Relaxed structures from a DFT study of N on Si's site at the C core of the basal 30° Shockley partial in SiC (P63mc)

They can include metastable forms and reference structures, such as a clean host or a free molecule. Learned potentials proposed many of the starting structures, and made any amorphous part.

The defect in the dipole's cell (C448NSi447, charge -1), relaxed in r2SCAN:
896
Lattice="19.1785 -20.1684 -0.681 18.2296 20.1684 0.7312 0 0 12.3107" pbc="T T T"
Si 20.81 -2.2 0.132
C 15.362 -0.33 0.061
Si 11.793 0.259 0.134
C 17.274 -17.958 0.189
Si 20.846 -17.338 0.192
C 20.893 -15.445 0.248
C 20.893 -5.354 0.242
Si 19.099 -4.728 0.228
C 19.045 -2.833 0.156
C 24.429 -2.801 0.185
Si 15.464 -2.218 0.183
Si 26.206 -2.139 0.197
C 15.555 -15.435 0.284
Si 19.119 -14.811 0.259
C 19.143 -12.915 0.29
C 24.502 -12.926 0.318
Si 15.586 -12.286 0.323
Si 20.928 -12.292 0.291
C 15.591 -10.401 0.322
C 20.932 -10.399 0.303
Si 17.367 -9.77 0.302
Si 22.715 -9.766 0.324
C 17.358 -7.877 0.284
C 22.705 -7.863 0.318
Si 15.576 -7.255 0.299
Si 20.916 -7.245 0.284
C 15.552 -5.37 0.269
Si 13.766 -4.745 0.308
Si 24.471 -4.698 0.279
C 13.714 -2.855 0.259
C 13.807 -12.903 0.363
C 10.257 -10.388 0.426
C 26.289 -10.406 0.387
Si 12.035 -9.767 0.374
C 12.03 -7.885 0.356
Si 10.251 -7.266 0.414
Si 26.284 -7.215 0.394
C 10.247 -5.392 0.424
C 26.279 -5.302 0.359
Si 28.071 -9.772 0.455
C 28.066 -7.858 0.479
Si 8.476 -4.757 0.493
Si 29.895 -4.7 0.543
C 8.474 -2.877 0.536
Si 10.236 -2.262 0.486
C 31.673 -5.351 0.596
C 29.939 -2.803 0.603
Si 5.026 -2.209 0.632
C 10.26 -0.485 0.571
C 3.236 -2.837 0.653
Si 31.754 -2.192 0.688
C 5.148 -0.316 0.695
Si 3.367 0.31 0.746
C 31.88 -0.297 0.834
Si 8.714 0.29 0.797
Si 35.427 0.32 0.833
Si 30.143 0.344 0.909
C 3.438 2.2 0.87
C 30.203 2.242 1.024
Si 7.054 2.802 0.96
Si 33.744 2.845 0.96
C 7.089 4.696 1.008
Si 5.306 5.339 0.97
Si 7.114 7.855 1.045
C 8.84 2.163 1.054
Si 28.481 2.971 1.142
Si 10.704 5.297 1.141
Si 32.02 5.376 1.068
C 10.693 7.212 1.132
C 28.491 4.827 1.163
Si 26.711 5.421 1.24
C 26.709 7.297 1.231
Si 12.474 7.852 1.212
Si 28.488 7.908 1.171
C 12.465 9.754 1.219
Si 24.927 10.403 1.225
C 24.929 12.283 1.218
Si 12.472 12.922 1.248
C 24.997 2.251 1.315
C 12.504 4.684 1.268
C 23.182 4.752 1.322
Si 16.077 5.348 1.33
Si 21.404 5.372 1.343
C 16.053 7.246 1.286
C 21.385 7.264 1.309
Si 17.828 7.876 1.305
Si 23.155 7.898 1.283
C 17.819 9.765 1.292
C 23.151 9.776 1.264
Si 14.249 10.389 1.263
Si 19.597 10.4 1.291
C 14.253 12.291 1.281
C 19.604 12.293 1.296
Si 17.829 12.916 1.306
Si 23.162 12.918 1.262
C 17.854 14.805 1.335
C 23.181 14.804 1.288
Si 16.083 15.438 1.336
Si 21.418 15.439 1.329
Si 25.07 0.351 1.437
C 14.354 2.189 1.43
C 19.705 2.215 1.427
Si 12.533 2.779 1.367
Si 17.915 2.835 1.426
Si 23.222 2.864 1.371
C 17.866 4.725 1.359
C 16.134 17.334 1.396
Si 17.928 17.964 1.411
C 23.339 -0.298 1.525
Si 19.797 0.319 1.53
C 18.008 19.859 1.487
C 18.047 -0.321 1.565
Si 14.482 0.292 1.611
C 19.937 -17.96 1.717
Si 18.173 -17.331 1.736
C 16.382 -2.843 1.724
C 21.725 -2.823 1.694
Si 18.138 -2.209 1.681
Si 23.496 -2.183 1.689
C 12.754 -0.359 1.707
C 18.219 -15.44 1.792
Si 16.45 -14.805 1.823
Si 21.794 -14.815 1.799
C 21.819 -12.916 1.83
Si 18.253 -12.29 1.834
C 18.26 -10.402 1.839
Si 20.038 -9.769 1.839
C 14.698 -7.886 1.847
C 20.029 -7.872 1.825
Si 18.244 -7.252 1.816
C 18.22 -5.364 1.779
C 23.579 -5.336 1.82
Si 16.433 -4.736 1.79
Si 21.778 -4.719 1.775
C 27.205 -2.723 1.816
Si 12.838 -2.239 1.818
C 16.472 -12.912 1.853
Si 12.924 -12.273 1.913
Si 23.607 -12.296 1.854
C 12.928 -10.396 1.905
C 23.61 -10.397 1.871
Si 14.704 -9.772 1.867
Si 25.394 -9.763 1.917
C 25.387 -7.85 1.922
Si 12.918 -7.27 1.884
Si 23.596 -7.233 1.862
C 12.907 -5.397 1.869
Si 27.19 -4.657 1.904
Si 9.364 -9.769 1.972
C 9.362 -7.895 1.958
Si 7.589 -7.27 2.017
Si 28.965 -7.226 2.036
C 7.595 -5.397 2.037
Si 11.129 -4.782 1.961
C 11.109 -2.914 1.999
C 28.974 -5.319 2.052
Si 5.837 -4.743 2.101
Si 7.645 -2.244 2.115
Si 29.051 -2.16 2.143
Si 32.582 -4.723 2.158
C 5.864 -2.854 2.16
C 32.632 -2.826 2.226
Si 2.359 -2.207 2.204
C 7.728 -0.354 2.229
Si 34.434 -2.201 2.262
C 2.441 -0.312 2.268
Si 0.682 0.317 2.302
Si 5.994 0.297 2.29
Si 27.634 0.549 2.347
C 34.523 -0.306 2.36
Si 32.765 0.329 2.399
Si 4.344 2.823 2.434
C 29.274 -0.294 2.454
C 6.116 2.186 2.455
C 32.847 2.219 2.494
C 4.393 4.717 2.491
Si 31.095 2.861 2.565
C 9.798 4.658 2.647
C 31.127 4.75 2.614
Si 8.005 5.311 2.572
C 8.01 7.223 2.591
C 27.62 2.368 2.705
Si 9.786 2.74 2.651
Si 29.371 5.419 2.693
C 29.377 7.296 2.702
Si 9.795 7.847 2.662
C 9.788 9.754 2.684
Si 11.57 10.391 2.748
Si 25.851 2.917 2.825
C 25.828 4.79 2.797
Si 13.397 5.328 2.807
Si 24.054 5.397 2.844
C 13.377 7.232 2.766
C 24.044 7.281 2.82
Si 15.155 7.865 2.813
Si 20.494 7.885 2.846
Si 25.818 7.905 2.776
C 15.145 9.759 2.808
C 20.487 9.771 2.828
C 25.816 9.777 2.756
Si 16.926 10.394 2.828
Si 22.264 10.405 2.806
C 11.569 12.3 2.773
C 16.932 12.291 2.84
C 22.269 12.294 2.804
Si 15.153 12.915 2.829
Si 20.498 12.918 2.834
C 11.609 2.132 2.896
C 22.355 2.229 2.93
C 15.195 4.715 2.872
C 20.527 4.735 2.893
Si 18.745 5.36 2.891
C 18.722 7.255 2.851
C 15.178 14.808 2.86
C 20.519 14.804 2.862
Si 18.753 15.438 2.882
C 18.8 17.331 2.938
C 26.052 -0.248 2.99
Si 22.441 0.334 3.045
C 17.044 2.208 2.978
Si 15.243 2.823 2.953
Si 20.575 2.846 2.952
C 15.431 -0.333 3.141
C 20.693 -0.312 3.091
Si 17.159 0.312 3.095
C 19.043 -2.833 3.237
Si 20.807 -2.199 3.212
Si 11.777 0.231 3.243
C 17.273 -17.957 3.266
Si 20.839 -17.333 3.272
C 20.889 -15.441 3.327
Si 19.116 -14.809 3.337
C 15.566 -5.378 3.347
C 20.892 -5.354 3.322
Si 19.098 -4.728 3.308
C 13.758 -2.874 3.338
C 24.445 -2.789 3.262
Si 15.495 -2.22 3.261
Si 26.234 -2.119 3.28
C 15.555 -15.434 3.362
C 13.807 -12.903 3.441
C 19.141 -12.913 3.369
C 24.501 -12.925 3.395
Si 15.586 -12.288 3.401
Si 20.927 -12.291 3.37
C 15.593 -10.405 3.4
C 20.932 -10.399 3.382
Si 17.37 -9.772 3.38
Si 22.714 -9.766 3.404
C 12.034 -7.896 3.434
C 17.363 -7.88 3.361
C 22.704 -7.864 3.397
Si 15.583 -7.261 3.376
Si 20.915 -7.245 3.363
C 26.281 -5.301 3.436
Si 13.785 -4.76 3.385
Si 24.476 -4.692 3.356
C 10.256 -10.39 3.504
C 26.288 -10.405 3.466
Si 12.037 -9.774 3.452
Si 28.072 -9.772 3.533
Si 10.25 -7.292 3.489
Si 26.284 -7.214 3.471
C 10.245 -5.434 3.499
C 28.067 -7.858 3.556
Si 8.476 -4.792 3.575
Si 29.893 -4.701 3.626
C 8.474 -2.922 3.624
Si 10.237 -2.332 3.587
C 31.672 -5.351 3.674
C 3.213 -2.846 3.731
C 29.936 -2.804 3.693
Si 4.991 -2.219 3.715
Si 31.75 -2.188 3.773
C 5.051 -0.326 3.789
Si 3.318 0.311 3.832
Si 8.586 0.255 3.821
C 31.862 -0.294 3.931
Si 35.428 0.321 3.909
C 3.425 2.203 3.949
Si 30.104 0.351 4.004
Si 7.039 2.795 4.035
Si 33.744 2.846 4.037
Si 5.303 5.339 4.047
C 10.216 -0.519 4.126
C 8.816 2.136 4.102
C 30.206 2.24 4.108
C 7.084 4.693 4.083
Si 32.021 5.375 4.146
Si 7.113 7.857 4.124
Si 28.475 2.927 4.228
C 28.487 4.802 4.244
Si 10.703 5.296 4.214
C 10.693 7.213 4.211
Si 28.487 7.908 4.249
C 12.505 4.686 4.335
Si 26.713 5.415 4.318
C 26.71 7.294 4.308
Si 12.474 7.852 4.289
C 12.466 9.754 4.296
C 23.149 9.775 4.34
Si 14.249 10.389 4.34
Si 24.927 10.4 4.301
C 24.928 12.278 4.293
Si 12.472 12.921 4.327
Si 23.159 12.91 4.34
C 24.997 2.26 4.39
Si 12.536 2.787 4.421
Si 23.223 2.865 4.447
C 17.866 4.726 4.439
C 23.182 4.753 4.399
Si 16.077 5.349 4.409
Si 21.404 5.372 4.42
C 16.053 7.246 4.364
C 21.384 7.264 4.387
Si 17.828 7.876 4.383
Si 23.154 7.897 4.36
C 17.819 9.765 4.37
Si 19.598 10.4 4.368
C 14.253 12.291 4.359
C 19.604 12.292 4.373
Si 17.829 12.916 4.383
C 17.853 14.805 4.412
C 23.171 14.79 4.366
Si 16.083 15.438 4.413
Si 21.41 15.432 4.407
Si 25.11 0.368 4.498
C 14.36 2.192 4.495
C 19.706 2.215 4.508
Si 17.917 2.836 4.507
C 16.134 17.333 4.473
Si 17.926 17.964 4.488
C 23.359 -0.29 4.587
Si 19.797 0.32 4.617
C 18.008 19.859 4.562
C 12.842 -0.366 4.726
C 18.048 -0.319 4.661
Si 14.531 0.295 4.654
C 19.934 -17.959 4.797
Si 18.171 -17.33 4.816
C 16.384 -2.842 4.815
C 21.729 -2.82 4.77
Si 18.141 -2.208 4.767
Si 23.501 -2.175 4.762
C 18.218 -15.439 4.872
Si 16.449 -14.805 4.902
Si 21.794 -14.815 4.877
C 16.471 -12.912 4.933
C 21.819 -12.916 4.908
Si 18.253 -12.29 4.913
Si 23.609 -12.299 4.933
C 18.259 -10.402 4.919
Si 14.707 -9.776 4.945
Si 20.038 -9.769 4.918
C 14.706 -7.894 4.924
C 20.028 -7.873 4.904
Si 18.244 -7.252 4.895
Si 23.596 -7.233 4.939
C 12.928 -5.42 4.945
C 18.221 -5.364 4.86
C 23.58 -5.336 4.895
Si 16.433 -4.735 4.873
Si 21.78 -4.717 4.853
C 27.196 -2.733 4.898
Si 12.868 -2.258 4.874
Si 12.925 -12.273 4.991
C 12.929 -10.398 4.984
C 23.61 -10.399 4.95
Si 25.394 -9.764 4.996
C 9.364 -7.897 5.043
C 25.387 -7.85 5
Si 12.929 -7.284 4.961
Si 11.151 -4.839 5.019
Si 27.187 -4.66 4.983
C 11.168 -3.014 5.023
Si 9.365 -9.772 5.054
Si 7.586 -7.282 5.095
Si 28.965 -7.228 5.114
C 7.585 -5.418 5.111
C 28.972 -5.323 5.13
Si 5.828 -4.757 5.176
Si 32.584 -4.724 5.236
C 5.838 -2.875 5.231
Si 7.602 -2.254 5.177
Si 29.022 -2.149 5.222
C 7.607 -0.365 5.229
C 32.638 -2.829 5.302
Si 2.349 -2.208 5.286
Si 34.437 -2.202 5.34
C 2.42 -0.314 5.361
C 34.532 -0.306 5.436
Si 0.671 0.317 5.388
Si 5.927 0.287 5.363
C 29.162 -0.263 5.514
Si 32.778 0.33 5.468
C 6.104 2.179 5.532
Si 4.34 2.823 5.513
C 32.851 2.22 5.572
Si 31.099 2.863 5.639
C 4.391 4.716 5.568
Si 8.005 5.3 5.645
Si 9.795 2.72 5.703
C 9.797 4.643 5.716
C 31.129 4.752 5.691
C 8.009 7.216 5.668
Si 9.793 7.84 5.741
C 27.591 2.371 5.778
Si 29.373 5.421 5.763
C 13.374 7.23 5.843
C 29.378 7.297 5.777
C 9.788 9.75 5.763
C 25.815 9.776 5.834
Si 11.569 10.389 5.826
C 10.231 -0.522 5.86
Si 25.837 2.928 5.9
C 25.822 4.797 5.877
Si 13.392 5.327 5.882
Si 24.051 5.4 5.922
C 18.722 7.255 5.929
C 24.042 7.283 5.898
Si 15.153 7.865 5.891
Si 20.494 7.884 5.924
Si 25.818 7.904 5.853
C 15.144 9.759 5.886
C 20.486 9.77 5.906
Si 16.926 10.394 5.906
Si 22.263 10.402 5.884
C 11.569 12.298 5.851
C 16.933 12.291 5.918
C 22.267 12.288 5.883
Si 15.154 12.914 5.907
Si 20.497 12.915 5.913
C 15.18 14.806 5.938
C 20.516 14.8 5.941
C 25.946 -0.286 6.046
C 11.639 2.155 5.953
C 22.359 2.229 6.009
Si 15.236 2.823 6.028
Si 20.577 2.846 6.032
C 15.19 4.714 5.95
C 20.528 4.735 5.972
Si 18.745 5.36 5.969
Si 18.751 15.436 5.961
C 18.793 17.33 6.017
Si 22.454 0.334 6.116
Si 27.589 0.553 6.141
C 17.036 2.207 6.057
C 15.389 -0.327 6.239
C 20.705 -0.311 6.17
Si 11.852 0.262 6.164
Si 17.139 0.312 6.186
C 17.272 -17.957 6.346
C 19.048 -2.833 6.318
C 24.429 -2.801 6.341
Si 15.481 -2.215 6.349
Si 20.812 -2.2 6.291
Si 20.843 -17.336 6.351
C 15.554 -15.434 6.441
C 20.892 -15.444 6.406
Si 19.118 -14.811 6.416
C 19.143 -12.914 6.447
Si 20.929 -12.294 6.449
C 17.359 -7.878 6.441
Si 20.916 -7.245 6.441
C 15.557 -5.371 6.428
C 20.894 -5.354 6.399
Si 19.1 -4.728 6.387
Si 24.471 -4.698 6.435
C 13.732 -2.853 6.433
Si 26.206 -2.139 6.352
C 13.806 -12.903 6.52
C 24.505 -12.935 6.472
Si 15.585 -12.286 6.481
C 15.592 -10.402 6.482
C 20.933 -10.401 6.461
C 26.289 -10.41 6.544
Si 12.037 -9.772 6.532
Si 17.368 -9.77 6.459
Si 22.715 -9.768 6.483
C 12.034 -7.893 6.512
C 22.705 -7.864 6.475
Si 15.578 -7.256 6.454
Si 26.284 -7.215 6.55
C 26.279 -5.302 6.515
Si 13.773 -4.746 6.468
Si 10.233 -2.315 6.477
C 10.257 -10.391 6.584
Si 28.071 -9.774 6.611
C 28.066 -7.859 6.634
Si 10.254 -7.284 6.574
C 10.252 -5.419 6.579
Si 8.48 -4.799 6.631
C 8.491 -2.95 6.646
Si 29.895 -4.701 6.699
Si 8.632 0.19 6.722
C 31.673 -5.352 6.751
C 3.212 -2.848 6.808
C 29.94 -2.803 6.758
Si 4.994 -2.22 6.796
Si 31.755 -2.193 6.844
C 5.048 -0.332 6.888
Si 3.324 0.307 6.921
C 31.882 -0.298 6.99
Si 35.425 0.32 6.992
C 3.429 2.199 7.03
Si 30.144 0.344 7.064
Si 7.065 2.761 7.103
Si 33.743 2.845 7.116
Si 5.312 5.325 7.122
C 8.852 2.08 7.159
C 30.204 2.242 7.18
C 7.095 4.671 7.157
Si 32.019 5.375 7.225
Si 7.114 7.85 7.202
Si 28.481 2.971 7.297
C 28.492 4.827 7.318
Si 10.691 5.27 7.295
C 10.686 7.195 7.293
Si 28.488 7.906 7.328
C 12.499 4.689 7.416
Si 26.711 5.421 7.396
C 16.052 7.246 7.442
C 26.709 7.297 7.386
Si 12.47 7.844 7.367
Si 23.154 7.897 7.439
C 12.463 9.748 7.374
C 17.818 9.765 7.448
C 23.149 9.775 7.42
Si 14.248 10.387 7.418
Si 19.598 10.399 7.447
Si 24.927 10.399 7.381
C 14.253 12.289 7.437
C 24.927 12.276 7.374
Si 12.472 12.921 7.404
Si 23.158 12.906 7.419
C 23.169 14.781 7.445
C 24.998 2.251 7.471
Si 12.531 2.798 7.495
Si 23.222 2.864 7.528
C 17.864 4.726 7.516
C 23.182 4.752 7.478
Si 16.075 5.348 7.486
Si 21.404 5.372 7.499
C 21.384 7.264 7.465
Si 17.828 7.876 7.461
C 19.604 12.292 7.453
Si 17.829 12.915 7.462
C 17.853 14.804 7.492
Si 16.083 15.438 7.492
Si 21.41 15.431 7.485
Si 25.072 0.352 7.593
C 14.342 2.196 7.574
C 19.703 2.215 7.585
Si 17.913 2.836 7.584
C 16.133 17.333 7.553
Si 17.926 17.963 7.569
C 18.004 19.858 7.65
C 18.045 -0.32 7.735
C 23.341 -0.298 7.683
Si 14.435 0.305 7.742
Si 19.796 0.32 7.693
Si 18.138 -2.208 7.844
Si 23.498 -2.183 7.845
C 12.645 -0.33 7.817
C 19.937 -17.961 7.875
Si 18.174 -17.331 7.894
C 18.219 -15.441 7.949
C 18.218 -5.362 7.937
Si 21.779 -4.719 7.932
C 16.38 -2.84 7.892
C 21.727 -2.823 7.852
Si 16.45 -14.805 7.979
Si 21.804 -14.825 7.954
C 16.472 -12.912 8.011
C 21.824 -12.923 7.985
Si 18.254 -12.29 7.991
Si 23.613 -12.306 8.009
C 18.259 -10.401 7.997
C 23.612 -10.404 8.028
Si 14.699 -9.765 8.023
Si 20.038 -9.769 7.995
C 14.689 -7.874 8.002
C 20.027 -7.872 7.981
Si 12.906 -7.253 8.038
Si 18.242 -7.25 7.973
Si 23.596 -7.233 8.018
C 12.883 -5.364 8.023
C 23.58 -5.337 7.976
Si 16.43 -4.733 7.95
C 27.206 -2.723 7.972
Si 12.802 -2.213 7.959
Si 12.924 -12.272 8.07
C 12.927 -10.395 8.063
Si 9.365 -9.769 8.131
Si 25.395 -9.766 8.073
C 9.363 -7.895 8.12
C 25.387 -7.852 8.078
Si 11.098 -4.731 8.102
Si 27.19 -4.657 8.06
C 11.04 -2.794 8.111
C 7.721 -0.504 8.105
Si 7.588 -7.274 8.173
Si 28.965 -7.227 8.191
C 7.592 -5.406 8.189
C 28.975 -5.32 8.207
Si 7.628 -2.271 8.189
Si 5.829 -4.758 8.25
Si 32.582 -4.724 8.314
C 5.848 -2.891 8.301
Si 29.052 -2.161 8.299
C 32.633 -2.826 8.382
Si 2.358 -2.21 8.366
Si 34.434 -2.202 8.42
C 2.431 -0.316 8.448
Si 6.099 0.238 8.408
C 34.522 -0.306 8.519
Si 0.679 0.316 8.471
Si 27.635 0.549 8.502
C 29.274 -0.294 8.609
Si 32.765 0.329 8.556
C 6.151 2.146 8.606
Si 4.37 2.797 8.585
C 4.407 4.698 8.646
C 32.847 2.219 8.65
Si 31.095 2.861 8.721
Si 8.007 5.284 8.721
C 8.01 7.206 8.746
Si 9.785 2.65 8.786
C 9.781 4.596 8.81
C 31.127 4.75 8.77
Si 29.371 5.419 8.85
Si 9.791 7.839 8.816
C 9.787 9.749 8.839
C 27.62 2.368 8.86
C 13.375 7.229 8.921
C 29.377 7.296 8.859
Si 25.819 7.905 8.932
C 25.816 9.778 8.913
Si 11.568 10.387 8.904
C 11.569 12.297 8.928
C 11.627 2.182 9.038
Si 25.852 2.917 8.98
C 15.188 4.713 9.027
C 20.527 4.735 9.05
C 25.828 4.79 8.953
Si 13.392 5.327 8.962
Si 18.744 5.36 9.047
Si 24.055 5.397 9
C 18.721 7.255 9.007
C 24.044 7.282 8.976
Si 15.154 7.864 8.969
Si 20.494 7.885 9.001
C 15.144 9.758 8.963
C 20.486 9.77 8.984
Si 16.926 10.394 8.984
Si 22.263 10.404 8.964
C 16.932 12.291 8.996
C 22.269 12.291 8.965
Si 15.153 12.914 8.985
Si 20.498 12.917 8.992
C 15.178 14.807 9.016
C 20.519 14.802 9.023
Si 18.754 15.436 9.04
C 26.054 -0.249 9.146
C 17.029 2.206 9.133
C 22.354 2.229 9.086
Si 15.229 2.822 9.108
Si 20.574 2.847 9.109
C 18.799 17.33 9.098
C 20.694 -0.312 9.248
Si 17.121 0.31 9.249
Si 22.441 0.334 9.202
C 15.361 -0.327 9.291
Si 11.71 0.331 9.34
C 17.274 -17.958 9.423
Si 20.851 -17.341 9.425
C 19.044 -2.833 9.395
C 24.447 -2.789 9.417
Si 15.464 -2.215 9.416
Si 20.808 -2.2 9.369
Si 26.235 -2.119 9.436
C 15.555 -15.434 9.517
C 20.896 -15.448 9.482
Si 19.121 -14.813 9.492
C 19.144 -12.916 9.524
C 24.511 -12.943 9.55
Si 20.93 -12.294 9.525
C 20.933 -10.401 9.536
Si 17.366 -9.769 9.535
C 17.355 -7.875 9.517
Si 15.573 -7.251 9.532
Si 20.915 -7.245 9.518
C 15.548 -5.366 9.502
C 20.892 -5.354 9.477
Si 13.763 -4.736 9.541
Si 19.098 -4.728 9.464
Si 24.477 -4.692 9.512
C 13.709 -2.846 9.492
C 13.807 -12.902 9.597
Si 15.585 -12.285 9.557
C 15.59 -10.399 9.556
C 26.289 -10.41 9.62
Si 12.035 -9.765 9.608
Si 22.715 -9.768 9.558
C 12.029 -7.882 9.589
C 22.704 -7.865 9.552
Si 10.251 -7.266 9.643
Si 26.285 -7.215 9.626
C 10.241 -5.392 9.649
C 26.281 -5.302 9.591
C 10.257 -10.387 9.661
Si 28.071 -9.774 9.687
C 28.066 -7.859 9.711
Si 8.467 -4.78 9.726
Si 10.119 -2.214 9.721
C 31.672 -5.352 9.829
Si 29.893 -4.702 9.781
C 8.437 -2.92 9.752
C 29.935 -2.804 9.848
C 3.233 -2.841 9.889
Si 5.025 -2.217 9.859
Si 31.749 -2.188 9.928
C 5.13 -0.328 9.939
C 9.924 -0.274 9.878
Si 3.367 0.304 9.985
C 31.861 -0.294 10.086
Si 35.429 0.32 10.068
C 3.444 2.196 10.104
Si 30.103 0.352 10.159
Si 7.071 2.727 10.184
Si 33.744 2.845 10.193
C 7.118 4.645 10.239
Si 5.32 5.312 10.201
C 8.896 1.976 10.344
C 30.206 2.24 10.264
Si 32.021 5.376 10.302
Si 7.117 7.849 10.278
N 8.929 0.439 10.444
Si 28.475 2.927 10.384
C 28.487 4.802 10.4
Si 10.697 5.281 10.366
C 10.689 7.202 10.362
Si 12.472 7.847 10.444
Si 28.488 7.91 10.406
C 24.997 2.26 10.545
C 12.502 4.691 10.496
Si 26.713 5.416 10.474
C 16.052 7.245 10.519
C 21.385 7.265 10.542
C 26.711 7.295 10.464
Si 17.828 7.875 10.538
Si 23.155 7.898 10.516
C 12.464 9.75 10.452
C 17.818 9.765 10.525
C 23.15 9.776 10.497
Si 14.248 10.387 10.496
Si 19.597 10.4 10.524
Si 24.928 10.403 10.459
C 14.252 12.289 10.514
C 19.604 12.292 10.531
C 24.93 12.282 10.454
Si 12.472 12.921 10.481
Si 17.829 12.916 10.54
Si 23.162 12.914 10.502
C 23.179 14.794 10.532
Si 12.53 2.801 10.596
Si 23.223 2.865 10.602
C 17.863 4.724 10.593
C 23.182 4.753 10.554
Si 16.074 5.347 10.564
Si 21.404 5.373 10.575
C 17.854 14.805 10.57
Si 16.084 15.438 10.57
Si 21.419 15.436 10.564
C 16.135 17.333 10.63
Si 17.928 17.963 10.646
C 23.36 -0.29 10.742
Si 25.11 0.368 10.653
C 14.34 2.193 10.654
C 19.7 2.214 10.662
Si 17.91 2.834 10.661
C 18.008 19.858 10.727
C 18.03 -0.32 10.805
Si 14.441 0.296 10.809
Si 19.787 0.319 10.767
C 21.73 -2.821 10.925
Si 18.13 -2.209 10.917
Si 23.502 -2.175 10.917
C 12.681 -0.344 10.879
C 19.942 -17.962 10.95
Si 18.175 -17.332 10.97
C 18.22 -15.441 11.025
Si 21.799 -14.817 11.03
Si 18.241 -7.25 11.05
C 18.215 -5.362 11.013
C 23.581 -5.337 11.05
Si 16.425 -4.732 11.025
Si 21.78 -4.717 11.007
C 16.37 -2.839 10.962
Si 12.803 -2.23 11.029
Si 16.45 -14.806 11.056
C 16.472 -12.912 11.087
C 21.822 -12.918 11.062
Si 12.924 -12.27 11.146
Si 18.254 -12.29 11.067
Si 23.612 -12.303 11.085
C 12.926 -10.392 11.139
C 18.259 -10.401 11.073
C 23.612 -10.402 11.103
Si 14.701 -9.767 11.1
Si 20.038 -9.769 11.072
Si 25.395 -9.765 11.149
C 14.692 -7.879 11.08
C 20.026 -7.872 11.058
Si 12.912 -7.259 11.116
Si 23.597 -7.233 11.093
C 12.894 -5.381 11.098
Si 27.187 -4.66 11.138
C 27.196 -2.733 11.053
Si 9.366 -9.763 11.207
C 9.365 -7.883 11.195
C 25.388 -7.851 11.154
Si 11.114 -4.758 11.175
C 11.072 -2.884 11.188
Si 7.589 -7.268 11.254
Si 28.965 -7.228 11.268
C 7.597 -5.398 11.276
C 28.972 -5.324 11.285
Si 5.851 -4.73 11.331
Si 7.687 -2.19 11.302
C 7.902 -0.209 11.339
Si 32.584 -4.724 11.391
C 5.893 -2.824 11.387
Si 2.366 -2.207 11.439
Si 29.022 -2.149 11.378
C 32.637 -2.829 11.457
Si 34.436 -2.202 11.495
C 2.453 -0.313 11.513
Si 0.689 0.315 11.542
Si 6.059 0.332 11.462
C 34.529 -0.307 11.592
Si 32.777 0.33 11.624
C 29.161 -0.263 11.67
C 6.124 2.197 11.69
C 32.851 2.22 11.727
Si 4.35 2.823 11.664
C 4.399 4.714 11.724
Si 31.099 2.863 11.795
C 31.128 4.752 11.846
Si 8.01 5.297 11.803
C 8.01 7.214 11.823
C 27.591 2.371 11.933
Si 9.829 2.738 11.92
C 9.801 4.649 11.879
Si 29.373 5.422 11.918
C 29.378 7.298 11.932
Si 9.794 7.842 11.892
C 9.788 9.751 11.916
C 25.822 4.797 12.032
Si 13.393 5.326 12.044
C 13.375 7.23 12
Si 15.154 7.864 12.047
Si 25.819 7.907 12.008
C 15.144 9.758 12.041
C 25.818 9.781 11.99
Si 11.569 10.389 11.981
Si 22.264 10.405 12.041
C 11.569 12.298 12.006
C 22.269 12.292 12.042
C 11.642 2.157 12.135
Si 25.837 2.928 12.055
C 15.189 4.712 12.106
C 20.528 4.735 12.126
Si 18.745 5.36 12.123
Si 24.051 5.401 12.077
C 18.722 7.255 12.084
C 24.043 7.284 12.053
Si 20.494 7.885 12.079
C 20.487 9.77 12.062
Si 16.926 10.394 12.062
C 16.932 12.291 12.073
Si 15.154 12.914 12.062
Si 20.498 12.918 12.069
C 15.179 14.806 12.093
C 20.521 14.805 12.098
Si 18.755 15.438 12.117
C 25.946 -0.286 12.202
C 17.03 2.205 12.211
C 22.358 2.229 12.162
Si 15.23 2.818 12.189
Si 20.576 2.846 12.184
C 18.804 17.332 12.174
C 20.702 -0.312 12.318
Si 17.121 0.309 12.326
Si 22.452 0.334 12.268
Si 27.589 0.552 12.296
